Simulation summary

PBEsol run on CuAu3In5Sn3 (Cm) finished: atomic volume = 23 Å³ per atom
PBEsol run on AuSnSb2 (No. 122), neutral Sb vacancy, 32 atoms/cell finished: mean density of states in a window of roughly ±0.4 eV centred on EF = 0.509 states/eV per atom